Computed values

| compound | case | theory | remark | result |
|---|---|---|---|---|
| dissociation of adsorbed CO into adsorbed C and O atoms on Ru(0001) with 5.9 preadsorbed CO per nm² | A = 1.02 nm² | RPBE//rev-vdW-DF2 | - | activation barrier from the adsorbed reactant 2.43 eV; reverse activation barrier from the separately adsorbed products 2.07 eV; energy of the transition state less that on the clean surface, both relative to the gas 0.28 eV |
| SiCl<sub>3</sub>I* → SiCl<sub>3</sub>* + I* on Si-terminated C54-TiSi<sub>2</sub>(111) (8.8 preadsorbed Si/nm²) | A = 1.36 nm² | r2SCAN+rVV10//rev-vdW-DF2 | the same calculation in rev-vdW-DF2 missed its lab check on clean surfaces' barriers | activation barrier from the adsorbed reactant 0.52 eV; reverse activation barrier from the separately adsorbed products 1.43 eV; energy of the transition state relative to the gas-phase reactant 0.03 eV |
| C<sub>2</sub>H<sub>6</sub>* dissociation to 2 CH<sub>3</sub>* on Ir(211) | - | rev-vdW-DF2 | this method missed its lab check | activation barrier from the adsorbed reactant 1.40 eV; energy of the transition state relative to the gas-phase reactant 1.01 eV |
| TaN(10-11) surface reaction TaBr<sub>4</sub>* → TaBr<sub>3</sub>* + Br* (ε phase, N-terminated slab) | - | RPBE//rev-vdW-DF2 | - | activation barrier from the adsorbed reactant 0.33 eV |
| reaction Rh(hfac)(CO)2* → Rh(hfac)(CO)* + CO* on Rh(111) | hfac: hexafluoroacetylacetonate | optB88-vdW//rev-vdW-DF2 | the same calculation in rev-vdW-DF2 missed its lab check | activation barrier from the adsorbed reactant 0.38 eV; energy of the transition state relative to the gas-phase reactant -3.04 eV |
| SiCl<sub>2</sub>CH<sub>2</sub>CHCH<sub>2</sub>* → CH<sub>2</sub>CHCH<sub>2</sub>* + SiCl<sub>2</sub>* on Si-terminated RhSi(011) (MnP-type, b < a < c) | - | optB88-vdW//rev-vdW-DF2 | the same calculation in rev-vdW-DF2 missed its lab check | activation barrier from the adsorbed reactant 0.26 eV |
| NHNH* dissociation to 2 NH* on the Hf/N termination of HfN(100) | - | RPBE//rev-vdW-DF2 | the program warned about an electronic state | activation barrier from the adsorbed reactant 1.21 eV; energy of the transition state relative to the gas-phase reactant -1.21 eV |
| H-transfer step from adsorbed CH<sub>2</sub>C(O)CHC(O)CHO to the Cu(111) surface, CH<sub>2</sub>C(O)CHC(O)CHO* → CH<sub>2</sub>C(O)CHC(O)CO* + H* | - | RPBE//rev-vdW-DF2 | - | activation barrier from the adsorbed reactant 0.76 eV |
| I-transfer step from adsorbed MoOI<sub>2</sub> to the Mo(110) surface, MoOI<sub>2</sub>* → MoOI* + I* | - | rev-vdW-DF2 | this method missed its lab check | activation barrier from the adsorbed reactant 0.02 eV |
| the reaction CH2NCH* → CHNCH* + H* on Al/Co-terminated CoAl(110) | - | r2SCAN+rVV10//rev-vdW-DF2 | the same calculation in rev-vdW-DF2 missed its lab check; the slab's lower magnetic state isn't used | activation barrier from the adsorbed reactant 0.91 eV |
| Br atom transfer from adsorbed AlBr<sub>2</sub>Cl to the Al-terminated Al<sub>3</sub>Ta(110) surface, leaving AlBrCl* | - | r2SCAN+rVV10//rev-vdW-DF2 | the same calculation in rev-vdW-DF2 missed its lab check | activation barrier from the adsorbed reactant 0.51 eV; energy of the transition state relative to the gas-phase reactant -2.00 eV |
| ligand dissociation step Al(CH<sub>3</sub>CH(CH<sub>2</sub>)CH<sub>3</sub>)2L* → Al(CH<sub>3</sub>CH(CH<sub>2</sub>)CH<sub>3</sub>)L* + CH<sub>3</sub>CH(CH<sub>2</sub>)CH<sub>3</sub>* (L = N,N'-dimethylacetamidinate) on Al/Rh-terminated RhAl(110) | Me-amd: N,N'-dimethylacetamidinate | optB88-vdW//rev-vdW-DF2 | the same calculation in rev-vdW-DF2 missed its lab check | activation barrier from the adsorbed reactant 0.39 eV; energy of the transition state relative to the gas-phase reactant -1.70 eV |
| H atom transfer from adsorbed CNH<sub>2</sub> to the Si-terminated CoSi<sub>2</sub>(111) surface, leaving CNH* | - | rev-vdW-DF2 | this method missed its lab check | activation barrier from the adsorbed reactant 1.16 eV |
| reaction Ti(CH3NCH2)(N(CH3)2)3* → Ti(N(CH3)2)3* + CH3NCH2* on Al-terminated γ-TiAl(110) | - | RPBE//rev-vdW-DF2 | may include the slab's own magnetism; a lower path, on which other bonds change too, may exist | activation barrier from the adsorbed reactant 0.39 eV |
| elementary step (CH<sub>3</sub>)<sub>3</sub>CNH<sub>2</sub>* → CH<sub>3</sub>C(CH<sub>2</sub>)(CH<sub>3</sub>)NH<sub>2</sub>* + H* at the N/Ti-terminated (100) surface of TiN | - | optB88-vdW//rev-vdW-DF2 | the same calculation in rev-vdW-DF2 missed its lab check | activation barrier from the adsorbed reactant 1.42 eV; energy of the transition state relative to the gas-phase reactant 0.23 eV |
| the reaction AlF2I* → AlFI* + F* on Al/Ni-terminated NiAl(110) | - | optB88-vdW//rev-vdW-DF2 | the same calculation in rev-vdW-DF2 missed its lab check; a bond is so stretched that an adsorbate may be little more than its pieces; the top lies below the separated reactants or products | activation barrier from the adsorbed reactant 0.65 eV |
| the reaction CH3CH(CH3)NC(CH3)N* → CH3C(CH3)NC(CH3)N* + H* on Co/Si-terminated CoSi(100) | - | RPBE//rev-vdW-DF2 | - | activation barrier from the adsorbed reactant 0.54 eV |
| cleavage of hydrogen from surface-bound CH<sub>2</sub>NH<sub>2</sub>, with CH<sub>2</sub>NH and H both staying adsorbed, on tetragonal WSi<sub>2</sub>(112) terminated by silicon | - | optB88-vdW//rev-vdW-DF2 | the same calculation in rev-vdW-DF2 missed its lab check | activation barrier from the adsorbed reactant 1.03 eV |
| reaction Al(C2H5)2(Cp)* → Al(C2H5)2* + (Cp)* on Al/Sc-terminated Al3Sc(111) | - | optB88-vdW//rev-vdW-DF2 | the same calculation in rev-vdW-DF2 missed its lab check | activation barrier from the adsorbed reactant 0.06 eV; energy of the transition state relative to the gas-phase reactant -1.48 eV |
| decomposition of surface-bound SiCl<sub>2</sub>CH<sub>2</sub>CHCH<sub>2</sub> to surface-bound CH<sub>2</sub>CHCH<sub>2</sub> and SiCl<sub>2</sub> on silicon-terminated NiSi<sub>2</sub>(111) | - | optB88-vdW//rev-vdW-DF2 | the same calculation in rev-vdW-DF2 missed its lab check | activation barrier from the adsorbed reactant 1.25 eV |
| the reaction CH3OH* → CH3* + OH* on Al/Ir-terminated IrAl(110) | - | rev-vdW-DF2 | this method missed its lab check | activation barrier from the adsorbed reactant 1.58 eV; energy of the transition state relative to the gas-phase reactant 0.80 eV |
| elementary step COOH* → CO<sub>2</sub>* + H* at the Ni/Si-terminated (111) surface of NiSi | - | rev-vdW-DF2 | this method missed its lab check | activation barrier from the adsorbed reactant 0.68 eV |
| the reaction Ni(EtCp)* → Ni(cyclo[C(CHCH3)CHCHCHCH])* + H* on Ni-terminated δ-Ni2Si(100) (axes b < a < c) | - | RPBE//rev-vdW-DF2 | the barrier may be too low, as DFT didn't follow the whole path | activation barrier from the adsorbed reactant 0.32 eV |
| CHC* → C2* + H* on Si-terminated TiSi(210) (b < c < a) | - | r2SCAN+rVV10//rev-vdW-DF2 | the same calculation in rev-vdW-DF2 missed its lab check | activation barrier from the adsorbed reactant 1.20 eV |
| reaction Al(Me-amd)* → Al* + Me-amd* on Ni(111) | Me-amd: N,N'-dimethylacetamidinate | optB88-vdW//rev-vdW-DF2 | the same calculation in rev-vdW-DF2 missed its lab check; DFT didn't follow the whole path | activation barrier from the adsorbed reactant 1.01 eV |
| H atom transfer from adsorbed CH<sub>3</sub>CH(CH<sub>3</sub>)O to the Al-terminated Al<sub>3</sub>Ti(110) surface, leaving CH<sub>3</sub>C(CH<sub>3</sub>)O* | - | rev-vdW-DF2 | this method missed its lab check | activation barrier from the adsorbed reactant 1.61 eV |
| the reaction star-C4* → CCC* + C* on Si-terminated tetragonal MoSi2(112) | star-C4: three bare carbon atoms around a fourth | r2SCAN+rVV10//rev-vdW-DF2 | the same calculation in rev-vdW-DF2 missed its lab check; the surface itself rearranges | activation barrier from the adsorbed reactant 0.82 eV |
| reaction RuCp2* → Ru(cyclo[CCHCHCHCH])(Cp)* + H* on Al-terminated RuAl(100) precovered with 22.3 Ru per nm² | A = 1.61 nm² | optB88-vdW//rev-vdW-DF2 | the same calculation in rev-vdW-DF2 missed its lab check on clean surfaces' barriers; it may split as it lands; the barrier may be far too high, as the path may not begin at the reactant's lowest pose; the program warned about an electronic state; the search may have missed a lower arrangement of the layer | activation barrier from the adsorbed reactant 1.38 eV |
| H atom transfer from adsorbed SiH<sub>2</sub>N(CH<sub>3</sub>)<sub>2</sub> to the Si-terminated TaSi<sub>2</sub>(10-12) surface, leaving SiHN(CH<sub>3</sub>)<sub>2</sub>* | - | rev-vdW-DF2 | this method missed its lab check | activation barrier from the adsorbed reactant 0.43 eV |